DFT results

crystal	symmetry	system	theory	remark	highest-frequency Γ mode without LO–TO splitting [1/cm]
TiSi	Cmmm, orthorhombic	-	AM05	without LO-TO splitting	374
L12 Pt3Sn	Pm-3m, cubic	5 GPa	MACE-MPA-0 (machine-learned potential)	without LO-TO splitting	174
Ti2Fe4SnC	P4/mmm, tetragonal	5 GPa	SevenNet-l3i5 (machine-learned potential)	doubtful: it relaxed to a cell whose proportions differ from the given one's by over 8%; without LO-TO splitting	308
Bi2ScFeO6	Cm	-	MACE-MPA-0 (machine-learned potential)	without LO-TO splitting	614